Compound & Space group & Case & Functional & Remark & Δρ$_{⊥}$/ρ$_{0}$ (orbital, averaged over three axes, Bλ = 100 T·nm) [%] & Δρ$_{⊥}$/ρ$_{0}$ (orbital, averaged over three axes, Bλ = 1000 T·nm) [%] & Longitudinal orbital MR (three-axis average, field × mean free path = 100 T nm) [%] & Longitudinal orbital MR (three-axis average, field × mean free path = 1000 T nm) [%] \\
\hline
trigonal Al$_{2}$Ge$_{2}$La & P$\bar{3}$m1 & r2SCAN lattice parameters and atomic positions & r²SCAN with spin–orbit coupling + Boltzmann transport with a constant mean free path & not checked against measurements & 0.82 & 36 & 0.58 & 29 \\
orthorhombic Li$_{4}$Sb$_{4}$Sr$_{3}$ & Immm & r2SCAN-relaxed structure, a < b < c & PBEsol + Boltzmann transport with a constant mean free path & not checked against measurements; without dispersion, so weakly bound layers or chains may lie too far apart & 4.6 & 130 & 1.2 & 12 \\
CaRh2Si2 & I4/mmm & r2SCAN structure & PBEsol + Boltzmann transport with a constant mean free path & not checked against measurements & 0.68 & 18 & 0.16 & 8.0 \\
YAuSi & P63/mmc & r2SCAN structure & LAK + Boltzmann transport with a constant mean free path & not checked against measurements & 1.1 & 46 & 0.29 & 6.8 \\
cubic Al$_{2}$La$_{5}$Ru$_{3}$ & I2$_{1}$3 & r2SCAN lattice parameters and atomic positions & r²SCAN + Boltzmann transport with a constant mean free path & not checked against measurements & 2.6 & 67 & 1.4 & 24 \\
tetragonal Cu$_{2}$Si$_{2}$Sr & I4/mmm & r2SCAN lattice parameters and atomic positions & r²SCAN with spin–orbit coupling + Boltzmann transport with a constant mean free path & not checked against measurements & 0.46 & 19 & 0.17 & 8.2 \\
MnP-type AsMo & - & geometry optimized at the r²SCAN level, axis convention b < a < c & r²SCAN + Boltzmann transport with a constant mean free path & not checked against measurements & 1.2 & 29 & 0.66 & 11 \\
orthorhombic B$_{4}$Os$_{5}$Sc$_{2}$ & Pbam & r²SCAN meta-GGA geometry, axes labelled b, a, c from longest to shortest & r²SCAN with spin–orbit coupling + Boltzmann transport with a constant mean free path & not checked against measurements & 2.2 & 54 & 0.28 & 4.9 \\
orthorhombic MoPt$_{2}$Si$_{3}$ & Pmc2$_{1}$ & structure optimized with r2SCAN, axes chosen so that b > c > a & LAK + Boltzmann transport with a constant mean free path & not checked against measurements & 0.62 & 29 & 0.18 & 6.5 \\
Ni6Si2B & P-62m & r2SCAN structure & LAK + Boltzmann transport with a constant mean free path & not checked against measurements & 1.0 & 34 & 0.44 & 12 \\
tetragonal Cu$_{4}$LaP$_{3}$ & P4/nmm & r2SCAN lattice parameters and atomic positions & LAK + Boltzmann transport with a constant mean free path & not checked against measurements & 4.3 & 72 & 1.2 & 12 \\
lacunar spinel GaSe$_{8}$Ta$_{4}$ & - & r2SCAN lattice parameters and atomic positions & r²SCAN + Boltzmann transport with a constant mean free path & not checked against measurements & 0.90 & 32 & 0.20 & 3.0 \\
monoclinic GaLaNi & P2$_{1}$/c & r2SCAN-relaxed structure, a < b < c & HSE06 + Boltzmann transport with a constant mean free path & not checked against measurements & 2.7 & 79 & 1.1 & 20 \\
monoclinic BaTl$_{4}$ & C2/m & relaxed using the r2SCAN functional, b the shortest axis and a the longest & r²SCAN with spin–orbit coupling + Boltzmann transport with a constant mean free path & not checked against measurements & 3.3 & 83 & 1.8 & 33 \\
hexagonal Au$_{5}$Ba & P6/mmm & r2SCAN lattice parameters and atomic positions & LAK + Boltzmann transport with a constant mean free path & not checked against measurements & 3.2 & 68 & 1.6 & 27 \\
orthorhombic OsY$_{3}$ & Pnma & r²SCAN meta-GGA geometry, axes labelled b, a, c from longest to shortest & PBEsol + Boltzmann transport with a constant mean free path & not checked against measurements & 3.9 & 91 & 2.3 & 41 \\